Calculated properties

Hg$_{2}$P$_{2}$Se$_{6}$ (C2/c, No. 15)
functional: r²SCAN
ρ$_{calc}$: 5.54 g/cm³
energy relative to competing phases: 6 meV atom⁻¹
energy of cohesion: 2.48 eV atom⁻¹
observed: density = 6.05 g/cm³ (monoclinic, directly measured, not X-ray)

KPtF6 (R-3)
functional: GGA-PBE
ρ$_{calc}$: 4.39 g/cm³
energy relative to competing phases: -58 meV atom⁻¹
energy of cohesion: 3.44 eV atom⁻¹
electronic DOS g(E$_{F}$): 1.03 per eV per atom

BeSnF$_{6}$ (Fm$\bar{3}$m, No. 225)
functional: r2SCAN+rVV10
ρ$_{calc}$: 3.97 g/cm³
energy of cohesion: 4.49 eV atom⁻¹

TiP2 (C2/m)
functional: r²SCAN
ρ$_{calc}$: 3.92 g/cm³
energy relative to competing phases: 179 meV atom⁻¹
energy of cohesion: 4.52 eV atom⁻¹
electronic DOS g(E$_{F}$): 0.48 per eV per atom
observed: TiP2 (phase not stated): density = 4.272 g/cm³ (X-ray)

chromium(III) vanadate (Cc, No. 9)
functional: GGA-PBE
ρ$_{calc}$: 4.58 g/cm³
energy of cohesion: 5.82 eV atom⁻¹

Cu2MnFeS4 (I-42m)
functional: r²SCAN
ρ$_{calc}$: 4.09 g/cm³
energy of cohesion: 4.04 eV atom⁻¹
electronic DOS g(E$_{F}$): 0.326 per eV per atom

B2 FeCo (Pm$\bar{3}$m, No. 221)
functional: GGA-PBE
ρ$_{calc}$: 8.28 g/cm³
energy relative to competing phases: -7 meV atom⁻¹
energy of cohesion: 5.03 eV atom⁻¹
electronic DOS g(E$_{F}$): 0.72 per eV per atom
observed: density = 8.2 g/cm³ (wairauite)

alpha-titanous chloride
functional: r2SCAN+rVV10
ρ$_{calc}$: 2.73 g/cm³
energy relative to competing phases: -80 meV atom⁻¹
energy of cohesion: 4.20 eV atom⁻¹
observed: density = 2.71 g/cm³ (α, X-ray diffraction); TiCl3 (phase not stated): cohesive energy = 3.93 eV per atom (heats of formation)

Li$_{6}$TlNbO$_{6}$ (R$\bar{3}$m, No. 166)
functional: r²SCAN
ρ$_{calc}$: 5.08 g/cm³
energy relative to competing phases: 26 meV atom⁻¹
energy of cohesion: 4.69 eV atom⁻¹

Rb$_{3}$GdF$_{6}$ (P2$_{1}$/c, No. 14)
functional: GGA-PBE
ρ$_{calc}$: 3.93 g/cm³
energy relative to competing phases: -42 meV atom⁻¹
energy of cohesion: 4.57 eV atom⁻¹

LiMnFeO4 (Imma)
functional: r2SCAN+U
ρ$_{calc}$: 4.26 g/cm³

PbSnTe2 (R-3m)
functional: r²SCAN
ρ$_{calc}$: 7.17 g/cm³
energy of cohesion: 3.03 eV atom⁻¹

LaYNi4 (F-43m)
functional: r²SCAN
ρ$_{calc}$: 8.17 g/cm³
energy relative to competing phases: 30 meV atom⁻¹
energy of cohesion: 4.74 eV atom⁻¹
electronic DOS g(E$_{F}$): 0.42 per eV per atom

CuNi4O5 (C2/m)
functional: r2SCAN+rVV10
ρ$_{calc}$: 6.92 g/cm³
energy relative to competing phases: 13 meV atom⁻¹
energy of cohesion: 4.92 eV atom⁻¹

LiAl$_{3}$Sb$_{2}$Te$_{2}$ (F$\bar{4}$3m, No. 216)
functional: r²SCAN
ρ$_{calc}$: 4.13 g/cm³
energy relative to competing phases: 110 meV atom⁻¹
energy of cohesion: 3.20 eV atom⁻¹

MnTcOBr$_{4}$ (P2/m, No. 10)
functional: r2SCAN+U+rVV10
ρ$_{calc}$: 4.81 g/cm³
energy relative to competing phases: 64 meV atom⁻¹
electronic DOS g(E$_{F}$): 0.18 per eV per atom

TiMnCuBe$_{3}$ (R3m, No. 160)
functional: r²SCAN
ρ$_{calc}$: 5.00 g/cm³
energy relative to competing phases: 3 meV atom⁻¹
energy of cohesion: 4.11 eV atom⁻¹
electronic DOS g(E$_{F}$): 0.56 per eV per atom

CsCuAu$_{2}$S$_{2}$ (Cmcm, No. 63)
functional: r2SCAN+rVV10
ρ$_{calc}$: 6.86 g/cm³
energy relative to competing phases: 67 meV atom⁻¹

LiFeS2 (P3m1)
functional: r²SCAN
ρ$_{calc}$: 2.65 g/cm³
energy of cohesion: 3.86 eV atom⁻¹

Na$_{2}$Pd$_{4}$Pt$_{3}$S$_{8}$ (Immm, No. 71)
functional: r2SCAN+rVV10
ρ$_{calc}$: 7.01 g/cm³
energy relative to competing phases: 4 meV atom⁻¹
energy of cohesion: 4.34 eV atom⁻¹

VMn$_{2}$Si$_{6}$ (C222, No. 21)
functional: r²SCAN
ρ$_{calc}$: 5.17 g/cm³
energy of cohesion: 4.60 eV atom⁻¹
electronic DOS g(E$_{F}$): 0.10 per eV per atom

Rb3SbO4 (I-42m)
functional: r²SCAN
ρ$_{calc}$: 4.00 g/cm³
energy of cohesion: 3.67 eV atom⁻¹

GeSiP$_{2}$ (R3m, No. 160)
functional: r²SCAN
ρ$_{calc}$: 3.07 g/cm³
energy relative to competing phases: 36 meV atom⁻¹

ZnHfNb$_{2}$N$_{4}$ (Pnnm, No. 58)
functional: r²SCAN
ρ$_{calc}$: 9.42 g/cm³
energy of cohesion: 6.24 eV atom⁻¹